First-principles data

niobium ruthenium germanide (NbRuGe) [P-6m2] / HSE12s / lowest optical phonon at the zone centre (negative if imaginary) 125.3 cm⁻¹